Si(111), with one H on each top Si atom, etch step (*Si)GeH2(OH) + H(g) → *Si• + GeH3(OH)(g) (H• breaking the last Ge-Si back bond, from the Ge side), 1.15 nm² cell
functional: r2SCAN+rVV10
Ge-H distance at the transition state (a bond that the reaction forms): 1.99 Å
scissile Ge–Si bond length in the transition structure: 2.42 Å
lower bound for the imaginary wavenumber at the transition state: 365 cm-1